Simulation summary

DFT (PBEsol) gives neutral silver on the antimony site (Ag_Sb) (site 3 of 3) in Ag3PdSr2Sb4 (P-4m2) (40-atom cell) an electronic density of states near the Fermi level (within about 0.4 eV) of 0.360 states/eV per atom. AK13 gives Si substituting for O (6-fold site) in KNbO3 (Amm2) (1 in 18) a cell spin magnetic moment of 1.997 Bohr magnetons. DFT (r2SCAN) gives neutral copper on the lanthanum site (Cu_La) in SnGaCu2La (P4/nmm) (30-atom cell) an electronic density of states near the Fermi level (within about 0.4 eV) of 0.418 states/eV per atom. BEEF-vdW gives neutral nickel on the rhodium site (Ni_Rh) in NiRh4 (I4/m) (30-atom cell, Rh-rich) (remark: doubtful: it includes the strain energy of another functional's geometry) an energy of formation of -0.2 eV. DFT (r2SCAN) gives a neutral oxygen vacancy (V_O) (site 3 of 6) in AuRbI4O12 (P1) (36-atom cell, from the pure elements) an energy of formation of 1.6 eV. DFT (PBEsol) predicts that a (001)-oriented surface of AgBa2O4 (I4/mmm) (19.3 Å film) has a workfunction of 3.6 eV. PBEsol+SOC gives a (100)-oriented surface of Ni6PdPt2 (P4_2/mnm) (3.8 Å film) a calculated VBM–CBM gap of 0.0 eV. DFT (r2SCAN) predicts that a gallium substitutional on tin (Ga_Sn) in SnTiSe4 (P-3m1) (1 in 8) (remark: doubtful: it includes the strain energy of another functional's geometry) has a substitution energy of 0.4 eV.